DFT results

With DFT-PBEsol, we obtain for In incorporated on the Au sublattice (In_Au) (8-fold site) in SnZn₄Au₃Ca₂ (C222) (1 of 9 replaced) a density of states within about 0.4 eV of the Fermi energy of 0.407 states/eV per atom.
Calculations on SnAg₇ (Fm-3m) with DFT-PBEsol (remark: doubtful) yield a density of states within about 0.4 eV of the Fermi energy of 0.293 states/eV per atom.
With DFT-r2SCAN, we obtain for a neutral Al-on-Sn antisite defect (Al_Sn) (4-fold site) in Sn₃AlIr₄La₂ (P-4m2) (cell size N_atoms = 30) a density of states within about 0.4 eV of the Fermi energy of 0.559 states/eV per atom.
Calculations on a neutral H interstitial in NaSrTa2O6 (Cmmm) (30-atom cell) with DFT-PBEsol yield a density of states within about 0.4 eV of the Fermi energy of 0.156 states/eV per atom.
With optB88-vdW, we obtain for PdLaSi (P2₁3) a density of states within about 0.4 eV of the Fermi energy of 0.562 states/eV per atom.
With rVV10, we obtain for a neutral O interstitial in Li2WF6 (P-31m) (27-atom cell) a density of states within about 0.4 eV of the Fermi energy of 0.584 states/eV per atom.
Calculations on Cu incorporated on the Ni sublattice (Cu_Ni) (5-fold site) in Ni₃CoY₂As₄ (C222) (1 of 9 replaced) with DFT-HSE06 yield a density of states within about 0.4 eV of the Fermi energy of 0.254 states/eV per atom, a DOS spin polarization near E_F of 11.65 %, a total spin magnetic moment of the cell of 5.044 μ_B and a max. atomic spin moment m_s of 1.795 μ_B.
Calculations on In3Te4 (R-3m) with rev-vdW-DF2 yield a density of states within about 0.4 eV of the Fermi energy of 0.241 states/eV per atom.
With DFT-PBEsol, we obtain for Nb incorporated on the Zr sublattice (Nb_Zr) in In₂Cu₂Pd₂TiZr (P-4m2) (1 of 4 replaced) a density of states within about 0.4 eV of the Fermi energy of 0.423 states/eV per atom.
With vdW-DF2, we obtain for W₂C₃ (Imm2) a density of states within about 0.4 eV of the Fermi energy of 0.370 states/eV per atom.
With optB88-vdW, we obtain for Ba2MgAu4Si3 (P-4m2) a density of states within about 0.4 eV of the Fermi energy of 0.432 states/eV per atom.
With DFT-PBEsol, we obtain for a neutral Co vacancy (site 2 of 2) in Fe4Co3Ni (R-3m) (32-atom cell) a density of states within about 0.4 eV of the Fermi energy of 0.939 states/eV per atom, a DOS spin polarization near E_F of -66.15 %, a total spin magnetic moment of the cell of 65.29 μ_B and a max. atomic spin moment m_s of 2.777 μ_B.